{"formula": "Cu2PtCo2", "sg": "P4/mmm, tetragonal", "xc": "r2SCAN meta-GGA", "formation energy [eV/atom]": -0.1}
{"formula": "filled skutterudite Fe4CaAs12", "xc": "r2SCAN, harmonic", "lowest optical phonon at Γ (negative if imaginary) by r2SCAN [cm⁻¹]": 52, "highest phonon at Γ without the LO shift by r2SCAN [cm⁻¹]": 306, "lowest phonon among the waves that double the cell (negative if imaginary) by r2SCAN [cm⁻¹]": -52, "most imaginary phonon (negative, or 0 if there is none) by r2SCAN [cm⁻¹]": -52, "top of the phonon spectrum by r2SCAN [cm⁻¹]": 306}
{"formula": "AsSe2", "sg": "C2, monoclinic", "xc": "r2SCAN+rVV10", "shear modulus [GPa]": 9, "Young's modulus [GPa]": 24}
{"formula": "Ga4Si", "sg": "P2/c, monoclinic", "xc": "r2SCAN meta-GGA", "density [g/cm³]": 5.23, "energy above competing phases [meV/atom]": 19, "cohesive energy [eV/atom]": 3.19, "states at Fermi level [per eV per atom]": 0.14}
{"formula": "Sn2Au2O3", "sg": "P-1, triclinic", "xc": "r2SCAN+rVV10", "density [g/cm³]": 10.93, "energy above competing phases [meV/atom]": 52, "cohesive energy [eV/atom]": 4.52, "states at Fermi level [per eV per atom]": 0.14}
{"formula": "Ru2TiP3", "sg": "Pmn21, orthorhombic", "case": "no spin", "xc": "r2SCAN+rVV10", "density [g/cm³]": 6.67, "cohesive energy [eV/atom]": 5.65, "states at Fermi level [per eV per atom]": 0.663}
{"formula": "Mg2InC", "sg": "P3m1", "xc": "r2SCAN meta-GGA", "net magnetic moment [μB/atom]": 0.0}
{"formula": "Al2Ru2FeMn", "sg": "P4/mmm, tetragonal", "xc": "r2SCAN meta-GGA", "largest atomic moment [μB]": 3.55, "magnetisation [T]": 0.00, "size of the spin polarisation at Fermi level [%]": 0.00, "lead of parallel spins over the best other order [meV per magnetic atom]": -88}
{"formula": "Rb2GeF6", "sg": "Fdd2", "xc": "DD-RSH-CAM with spin-orbit coupling", "theoretical excess of the least direct gap over the band gap by DD-RSH-CAM [eV]": 0.00}
{"formula": "Al3YSe6", "sg": "R-3m, rhombohedral", "xc": "r2SCAN+rVV10", "theoretical band gap [eV]": 0.0}
{"formula": "FeBaO2", "sg": "P3121, trigonal", "xc": "PBEsol+DMFT at 600 K, paramagnetic", "largest instantaneous local moment along one axis by DMFT [μB]": 3.80, "paramagnet's largest lasting local moment along one axis by DMFT [μB]": 3.77, "gap of the paramagnet by DMFT [eV]": 1.5}
{"formula": "Ti2Pt3Ag", "sg": "Pbcm", "xc": "r2SCAN meta-GGA", "density [g/cm³]": 13.76, "energy above competing phases [meV/atom]": 29, "cohesive energy [eV/atom]": 5.70, "states at Fermi level [per eV per atom]": 0.53}